TiSiO4 (C2), +1% biaxial strain in the (001) plane / WC / mean in-plane stress σ∥ (positive = tensile): 1.490 GPa
vacancy-ordered double perovskite cesium hexachlorotellurate(IV) (No. 225), -2% biaxial strain in the (001) plane / DFT-r2SCAN / electron band mass: 0.65 mₑ
NiAs-type molybdenum mononitride, +3% uniaxial strain along [1-100], other dimensions held / DFT-PBE / D(E) averaged from about 0.2 eV below to about 0.2 eV above EF: 0.498 states/eV per atom / mean Fermi speed: 6.523 10⁵ m/s / strain energy: 14.57 meV per atom / uniaxial tensile stress (negative in compression): 15.63 GPa
V2ZrHfSi4 (No. 25), at 5 GPa / DFT-r2SCAN / a: 3.525 Å / b lattice parameter: 7.240 Å / cell length c: 4.744 Å / crystal density: 6.638 g/cc / ⟨dNN⟩: 2.511 Å / shortest Si–neighbor distance in the first coordination shell: 2.437 Å